low-density amorphous SiO<sub>2</sub>, one HF molecule, lowest-energy site in one cell, centered 2.49 Å from the nearest atom of the pristine glass, shortest contact H–O 1.59 Å / r2SCAN+rVV10 (remark: not checked against measurements; the glass is a bond-switching model) / solution energy (from the free gas, negative if bound): -0.58 eV / zero-point correction to the solution energy: 0.08 eV
titanium carbide (TiC) in Fm-3m, H in an interstitial position, energetically preferred site, H with 1 neighboring C, referenced to H<sub>2</sub> gas / RPBE on rescaled r2SCAN geometries (remark: not checked against measurements) / solution energy (without zero-point energy): 1.07 eV / solution energy (with zero-point energy from r2SCAN): 1.24 eV
Ni-Al compound NiAl in Pm-3m, Co-for-Al substitution / RPBE on r2SCAN geometries (remark: not checked against measurements) / solution energy (against bulk Co and bulk Al): 1.68 eV
Cu in Fm-3m, P trapped at a vacancy, P next to 12 Cu, including the vacancy's formation, P taken from PH3 with release of H2 / r2SCAN meta-GGA (remark: not checked against measurements) / solution energy (without zero-point energy): 0.07 eV / solution energy (with zero-point energy): -0.13 eV
an extra Au atom in amorphous Pd78Cu6Si16, relaxed from the largest voids, mean over sites / r2SCAN meta-GGA (remark: not checked against measurements; a learned potential made the glass) / solution energy (against bulk Au): 0.58 eV
isolated La atom dissolved in sp²-bonded a-BN, charge +1, Fermi level at the gap centre, ⟨lowest-energy site⟩ averaged over the simulation cells / PBEsol on r2SCAN geometries (remark: not checked against measurements; the glass is a bond-switching model; the glass settled further in some cells) / solution energy (against bulk La): -3.13 eV / solution energy (against a free La atom): -7.87 eV
Mo in Im-3m, B in an interstitial position, lowest-energy site, B coordinated by 6 Mo, relative to α-rhombohedral B / r2SCAN+rVV10 on rescaled r2SCAN geometries (remark: the same calculation in r2SCAN missed its lab check on heats of solution) / solution energy (without zero-point energy): 1.76 eV
zirconium nitride (ZrN) in Fm-3m, Mn-for-Zr substitution, element-rich limits at μ<sub>i</sub> = μ<sub>i</sub>(pure element) or where a vacancy formation energy reaches zero, other compounds neglected / RPBE on r2SCAN geometries (remark: not checked against measurements) / solution energy (Zr-rich, Mn from bulk Mn): 2.45 eV / solution energy (N-rich, Mn from bulk Mn): 0.48 eV
Si<sub>28</sub>B<sub>6</sub>P<sub>4</sub>O<sub>75</sub> model of BPSG with three B and two P for every 14 Si, one Xe atom, lowest-energy site in one cell, centered 2.95 Å from the nearest atom of the pristine glass, shortest contact Xe–O 3.18 Å / rev-vdW-DF2 on r2SCAN+rVV10 geometries (remark: not checked against measurements; the glass is a bond-switching model) / solution energy (from the free gas, negative if bound): -0.07 eV
a-SiOₓ with x = 1.75 and one extra Al atom, charge +1, Fermi level at the gap centre, ⟨lowest-energy site⟩ averaged over the simulation cells / PBEsol on r2SCAN geometries (remark: not checked against measurements; the glass is a bond-switching model) / solution energy (against bulk Al): 1.60 eV / solution energy (against a free Al atom): -2.21 eV
cobalt silicide (CoSi<sub>2</sub>) in Fm-3m, Li-for-Co substitution, element-rich limits at μ<sub>i</sub> = μ<sub>i</sub>(pure element) or where a vacancy formation energy reaches zero, other compounds neglected / PBEsol on r2SCAN geometries (remark: not checked against measurements) / solution energy (Co-rich, Li from bulk Li): 2.49 eV / solution energy (Si-rich, Li from bulk Li): 0.75 eV
TiN in Fm-3m, Si on N's site, rich limits set by the pure elements or spontaneous vacancies, ignoring other compounds / RPBE on r2SCAN geometries (remark: not checked against measurements) / solution energy (Ti-rich, Si from bulk Si): 3.86 eV / solution energy (N-rich, Si from bulk Si): 5.63 eV
non-crystalline Al<sub>2</sub>O<sub>3</sub>, one Kr atom, lowest-energy site in one cell, centered 2.33 Å from the nearest atom of the pristine glass, shortest contact Kr–Al 2.75 Å / r2SCAN on r2SCAN+rVV10 geometries (remark: not checked against measurements; a learned potential made the glass) / solution energy (from the free gas, negative if bound): 1.63 eV
added Sr atom in a-SiCN:H (H content 39 at.%), charge +2, Fermi level at the gap centre, ⟨lowest-energy site⟩ averaged over the simulation cells / DD-PBE0 on r2SCAN geometries (remark: not checked against measurements; the glass is a bond-switching model; the glass settled further in some cells) / solution energy (against a free Sr atom): -1.83 eV
titanium nitride (Ti<sub>2</sub>N) in P4<sub>2</sub>/mnm, Ru in an interstitial position / PBEsol on r2SCAN geometries (remark: not checked against measurements; a lower, disordered structure isn't counted) / solution energy (against bulk Ru): 4.57 eV
amorphous SiN:H network in which H makes up 20% of the atoms (Si<sub>44</sub>N<sub>62</sub>H<sub>26</sub> cell), one Xe atom, lowest-energy site in one cell, centered 3.12 Å from the nearest atom of the pristine glass, shortest contact Xe–H 3.12 Å / rev-vdW-DF2 on r2SCAN+rVV10 geometries (remark: not checked against measurements; the glass is a bond-switching model) / solution energy (from the free gas, negative if bound): -0.48 eV
PSG with a 1:8 P:Si atomic ratio (modeled as Si<sub>32</sub>P<sub>4</sub>O<sub>74</sub>), one He atom, lowest-energy site in one cell, centered 3.04 Å from the nearest atom of the pristine glass, shortest contact He–O 3.08 Å / r2SCAN on r2SCAN+rVV10 geometries (remark: not checked against measurements; the glass is a bond-switching model) / solution energy (from the free gas, negative if bound): -0.01 eV
added Cu atom in a-Al<sub>2</sub>SiO<sub>5</sub>, q = 0, average of the lowest-energy sites of the cells / DD-PBE0 on r2SCAN geometries (remark: not checked against measurements; a learned potential made the glass) / solution energy (against a free Cu atom): -0.35 eV
amorphous ZrO2, one He atom, at one cell's lowest site, centred 2.43 Å from the nearest atom of the undisturbed glass, closest contact He to Zr 2.48 Å / r2SCAN+rVV10 (remark: not checked against measurements; a learned potential made the glass) / solution energy (from the free gas, negative if bound): 0.18 eV / zero-point correction to the solution energy: 0.06 eV
added Ga atom in a-Ti<sub>42</sub>C<sub>17</sub>N<sub>41</sub>, inserted into the largest voids, then relaxed, average over sites / r2SCAN meta-GGA (remark: not checked against measurements; a learned potential made the glass) / solution energy (against bulk Ga): 0.82 eV
molybdenum silicide (MoSi<sub>2</sub>) in I4/mmm, Zn-for-Si substitution, element-rich limits at μ<sub>i</sub> = μ<sub>i</sub>(pure element) or where a vacancy formation energy reaches zero, other compounds neglected / optB86b-vdW on r2SCAN geometries (remark: not checked against measurements; may not be converged with the cell's size) / solution energy (Mo-rich, Zn from bulk Zn): 0.19 eV / solution energy (Si-rich, Zn from bulk Zn): 0.88 eV
added Mo atom in a-Nb<sub>2</sub>O<sub>5</sub>, charge +4, Fermi level at the gap centre, ⟨lowest-energy site⟩ averaged over the simulation cells / r2SCAN meta-GGA (remark: not checked against measurements; a learned potential made the glass; charge or spin leaves the guest in some cells) / solution energy (against bulk Mo): -3.66 eV / solution energy (against a free Mo atom): -9.27 eV
an extra Sb atom in amorphous Al2O3, charge +4, Fermi level at mid-gap, mean over cells' lowest sites / HSE06 on r2SCAN geometries (remark: not checked against measurements; a learned potential made the glass; charge or spin leaves the guest in some cells; an electronic state is unsure) / solution energy (against a free Sb atom): 2.86 eV
Ru-Al compound RuAl in Pm-3m, Mn-for-Al substitution / RPBE on r2SCAN geometries (remark: not checked against measurements) / solution energy (against bulk Mn and bulk Al): 0.90 eV
non-crystalline Al<sub>2</sub>SiO<sub>5</sub>, one triplet O2 molecule, lowest-energy site in one cell, centered 2.72 Å from the nearest atom of the pristine glass, shortest contact O–Al 2.67 Å / r2SCAN on r2SCAN+rVV10 geometries (remark: not checked against measurements; a learned potential made the glass; the search can miss sites where the gas takes an electron or reacts) / solution energy (from the free gas, negative if bound): -0.05 eV
added In atom in a-SiN:H (H content 20 at.%), charge +3, Fermi level at the gap centre, ⟨lowest-energy site⟩ averaged over the simulation cells / HSE06 on r2SCAN geometries (remark: not checked against measurements; the glass is a bond-switching model; the guest binds to a flaw of the glass in some cells) / solution energy (against a free In atom): 2.43 eV
molybdenum phosphide (MoP) in P-6m2, Al-for-Mo substitution, element-rich limits at μ<sub>i</sub> = μ<sub>i</sub>(pure element) or where a vacancy formation energy reaches zero, other compounds neglected / optB86b-vdW on r2SCAN geometries (remark: not checked against measurements) / solution energy (Mo-rich, Al from bulk Al): 2.25 eV / solution energy (P-rich, Al from bulk Al): 0.88 eV
titanium silicide (TiSi<sub>2</sub>) in Fddd, V_Si–P complex, P with 5 Ti and 9 Si neighbors, including Si vacancy formation, chemical potentials from gaseous P2 for P and the pure element for Si / PBEsol on rescaled r2SCAN geometries (remark: not checked against measurements) / solution energy (without zero-point energy): -1.63 eV / solution energy (with zero-point energy from r2SCAN): -1.60 eV
V in Im-3m, O trapped at a vacancy, O next to 5 V, including the vacancy's formation, O taken from H2O with release of H2 / r2SCAN meta-GGA (remark: not checked against measurements; run without spin, though r2SCAN would give the crystal moments) / solution energy (without zero-point energy): -0.08 eV / solution energy (with zero-point energy): -0.29 eV
non-crystalline TiO<sub>2</sub>, one Ar atom, lowest-energy site in one cell, centered 1.79 Å from the nearest atom of the pristine glass, shortest contact Ar–O 2.58 Å / PBE0-D3(BJ) on r2SCAN+rVV10 geometries (remark: not checked against measurements; a learned potential made the glass; bonds of the glass change) / solution energy (from the free gas, negative if bound): 0.87 eV
extra Mo atom in phosphosilicate glass with one P to eight Si, charge +1, Fermi level at the gap centre, ⟨lowest-energy site⟩ averaged over the simulation cells / PBEsol on r2SCAN geometries (remark: not checked against measurements; the glass is a bond-switching model; this method may prefer other sites) / solution energy (against bulk Mo): 4.23 eV / solution energy (against a free Mo atom): -2.89 eV
tungsten carbide (W<sub>2</sub>C) in P-31m, Co-for-W substitution, element-rich limits at μ<sub>i</sub> = μ<sub>i</sub>(pure element) or where a vacancy formation energy reaches zero, other compounds neglected / RPBE on r2SCAN geometries (remark: not checked against measurements) / solution energy (W-rich, Co from bulk Co): 0.64 eV / solution energy (C-rich, Co from bulk Co): 0.59 eV